Simulation summary

Formula  System  Theory  Remark  Result
short-circuited thin-film capacitor of (001)-oriented P4mm KNbO3 contacted by the NbO2 planes of two SrNbO3(001) electrodes  17 cation planes thick, ending in KO, cubic perovskite SrNbO3 strained to fit the film, abrupt single-domain model, polarity named as it started, planes counted from the interface that the polarization points away from  r2SCAN+rVV10  not checked against measurements; the film lost most of its polarization as it relaxed  mean net Bader charge on the cations of cation layer 7 0.83 e; mean net Bader charge on the cations of cation layer 8 2.82 e; mean net Bader charge on the cations of cation layer 9 0.83 e; mean net Bader charge on the cations of cation layer 10 2.80 e; mean net Bader charge on the cations of cation layer 11 0.83 e; mean net Bader charge on the cations of cation layer 12 2.81 e
bare GaAs(110) surface  reaction Mg (adatom) + Ga (top layer) → Mg (top layer) + Ga (adatom) (an adatom's exchange into the top layer), 1.35 nm² cell  r2SCAN+rVV10  -  ZPE contribution to the activation energy -0.02 eV; difference in zero-point energy between products and reactants (products minus reactants) -0.01 eV
a-Al2O3/a-InGaZnO4 interface with a nearby oxygen vacancy  3.1 Å into the amorphous Al2O3 from interface 2, at a site bonded to 3 Al  HSE  one site in one model; this method missed its lab check  isotropic hyperfine coupling constant A_iso of the 27Al nucleus with the most spin density, charge state +1 571.1 MHz
bare monoclinic HfO2(001)  C atom (in C3H9Si; bonded to 3 H and Si; one of 3 alike) of reacted SiMe3Cl (split into C3H9Si (on O) and Cl (on Hf)), coverage 0.95 per nm²  HSE06 ΔSCF on r2SCAN+rVV10 geometries  not checked against measurements; the surface is metastable, as it has a lower form; other products may be lower  C 1s binding energy minus that of C bonded to 3 H and one Si in Si(CH3)3Cl gas -0.82 eV